When randomly placed Rh atoms on Al sites in RhAl [Pm-3m] (2.8 per 100 lattice sites, or 6% of the Al sites) is calculated with GGA-PBEsol, the density is 8.44 g/cm³ and the volume change from the perfect crystal with as many sites (uncertain by 0.5 points or more) is 0.7 %.
We ran r2SCAN+rVV10 on tetragonal (P42/nmc) Hf0.5Zr0.5O2 with Mg on 3.12% of the cation sites and compensating vacancies on 1.56% of the O sites (clamped to the polar phase's (111) plane at 0% biaxial strain, in its own lowest orientation, one quasi-random Zr16Hf15MgO63 cell) and found that its density is 8.079 g/cm³ and its effective polar phonon frequency is 184 cm-1.